DFT results

formula & symmetry & case & functional & remark & result \\
\hline
Rb4Mg3H10 & Cmce & interstitial Mg & hybrid DFT (HSE06) & further charges may be stable & (2+/0) transition level above the valence band 2.99 eV; (2+/0) transition level below the conduction band 1.47 eV \\
AgZn2AlSe4 & I-42m & Mg on the Al site & r2SCAN with HSE06 band edges & - & acceptor ionization energy (0/1−) 0.15 eV; (0/1−) acceptor level below the conduction band 2.06 eV \\
PrErH2Cl4 & P-6m2 & H self-interstitial & r2SCAN+rVV10 with HSE06 band edges & 4f levels left out & (1+/1−) transition level above the valence band 3.49 eV; (1+/1−) transition level below the conduction band 1.51 eV \\
beta-Ga2O3 & C2/m & Hf on Ga's site next to Mg on Ga's site & DFT (r2SCAN) & - & (1+/0) donor level above the valence band -0.08 eV \\
Y3O4Br & Cmcm & Y self-interstitial & r2SCAN with HSE06 band edges & - & (3+/2+) triple donor level above the valence band 4.31 eV; (3+/2+) triple donor level below the conduction band 1.46 eV; (2+/1+) double donor level above the valence band 4.54 eV; (2+/1+) double donor level below the conduction band 1.24 eV; (1+/0) donor level above the valence band 5.49 eV; donor ionization energy (1+/0) 0.28 eV \\
Nb3SBr7 & P3m1 & Br vacancy, site 3d at 0.5 0.5 0.23 & hybrid DFT (HSE06) & - & (1+/0) donor level above the valence band 1.20 eV; donor ionization energy (1+/0) 0.40 eV \\
3R-CuInO2 & - & In self-interstitial & r2SCAN with HSE06 band edges & further charges may be stable & (2+/1+) double donor level above the valence band 0.47 eV; (2+/1+) double donor level below the conduction band 1.22 eV \\
Zn3BeSe4 & P-43m & interstitial Se & hybrid DFT (HSE06) & - & (2+/1+) double donor level above the valence band 0.28 eV; (2+/1+) double donor level below the conduction band 2.71 eV; (1+/0) donor level above the valence band 0.43 eV; donor ionization energy (1+/0) 2.56 eV; (0/2−) transition level above the valence band 2.50 eV; (0/2−) transition level below the conduction band 0.49 eV \\